- tungsten diarsenide (Cmc21, #36), spin-restricted: r2SCAN+rVV10 formation energy from the elements -0.04 eV atom⁻¹
- PtGa2Sn2 (C2/c, #15), spin-restricted: r2SCAN meta-GGA formation energy from the elements -0.27 eV atom⁻¹
- Cu2ZnMn(AsO4)2 (C2/m, #12): r2SCAN meta-GGA formation energy from the elements -1.28 eV atom⁻¹
- Li2Ti2VN5 (Ama2, #40): r2SCAN meta-GGA formation energy from the elements -1.33 eV atom⁻¹